{"compound": "(10-10)-oriented Ni2Pd surface", "space_group": "No. 164", "system": "slab thickness = 9.0 Å", "method": "hybrid DFT (HSE06)", "work function Φ [eV]": 4.41}
{"compound": "Zr2S3", "space_group": "R-3", "system": "(11-20) surface, 6.1 Å film", "method": "DFT (LDA)", "remark": "doubtful: it includes the strain energy of another functional's geometry", "surface energy σ [J/m²]": 0.80}
{"compound": "(10-10)-oriented TaAs surface", "space_group": "No. 194", "system": "slab thickness = 11.6 Å", "method": "r2SCAN+D3(BJ)-ATM", "surface energy σ [J/m²]": 1.83}
{"compound": "HfGe2SiO8", "space_group": "No. 12", "system": "neutral hafnium antisite on the germanium site, 24-atom simulation cell", "method": "DD-RSH-CAM", "computed widest DOS gap near the Fermi level E_F [eV]": 6.821, "computed gap between the highest occupied and lowest unoccupied levels [eV]": 6.821}